strontium rhodium hydride Sr₂RhH₅ (I4mm) / r2SCAN / n(Rh 4d) per atom summed over filled states: 8.5 / rhodium 4d band centre (filled states only, valence band top at zero): -2.87 eV / n(H 1s) per atom summed over filled states: 1.4 / hydrogen 1s band centre (filled states only, valence band top at zero): -4.58 eV
Mg-Au compound Mg₂Au₉ (C2/m) / r2SCAN / interband ε2 at 3 eV: 8.4 / interband ε2 at 5 eV: 4.4
Sr-Pt-In-Sn compound SrPt₂InSn (P4/nmm), 119Sn Mössbauer spectrum / r2SCAN / Sn IS vs. CaSnO₃ or SnO₂: 1.65 mm/s / quadrupole splitting ΔEQ of Sn: 0.24 mm/s / main component Vzz of the EFG tensor at Sn: -2.88 ×10²¹ V/m² / Sn quadrupolar asymmetry parameter ηQ: 0.00
Ag-Zn compound AgZn₄ (Immm) / r2SCAN (remark: metallic, and in good metals electrons carry most of the heat) / ratio of bulk modulus to shear modulus: 4.05 / P-wave velocity VP: 3.89 km s⁻¹ / shear wave velocity: 1.68 km s⁻¹ / mean acoustic wave velocity: 1.89 km s⁻¹ / θ_Debye: 230 K / glass limit of κ_lat: 0.67 W m⁻¹ K⁻¹
Y-Rh-Ir-Ga compound Y₂Rh₃IrGa₄ (P-4m2) / r2SCAN / width of the photon-energy range with hyperbolic dispersion: 0.00 eV / mean imaginary dielectric constant ε₂ due to interband transitions at wavelengths of 800 to 2500 nm: 38
Mg-Rh-Ir-In compound Mg₃RhIr₂In₃ (P-62m), 193Ir Mössbauer spectrum / r2SCAN / Ir isomer shift δ (vs. Ir metal): -0.20 mm/s
Ba₂Se₄Te (P2₁/m) / r2SCAN+rVV10 shifted to the HSE06 gap / calculated onset–gap separation (E_onset − E_gap): 0.18 eV / direct optical absorption onset E_onset at 10 μm⁻¹: 1.91 eV / coefficient of direct absorption for 589 nm light: 23 per μm / ideal solar cell efficiency for a 0.5 μm thick absorber with direct absorption only: 26.6 %
AsSe₃Sr (P2₁/c) / r2SCAN+rVV10 / mean Sr Bader volume: 19.8 Å³ / mean As Bader volume: 17.8 Å³ / mean Se Bader volume: 33.9 Å³
C₉H₁₃F₆N₂O₂PRu (P1) / r2SCAN+rVV10 / V/N: 9.3 Å³/atom
cesium actinium oxide CsAcO₂ (R-3m) / r2SCAN / mean Cs Bader volume: 33.4 Å³ / mean Ac Bader volume: 22.9 Å³ / mean O Bader volume: 17.6 Å³
potassium sodium aluminum selenide KNa₃Al₄Se₆ (C2/m) / HSE06 / calculated Eg (direct): 2.81 eV / calculated fundamental gap including spin–orbit effects: 2.64 eV
Ti(SO₄)₂·2H₂O (P2₁/c) / r2SCAN+rVV10 / absolute value of eQV_zz/h at the sulfur nucleus: 8.05 MHz / highest pure quadrupole resonance frequency of sulfur: 4.24 MHz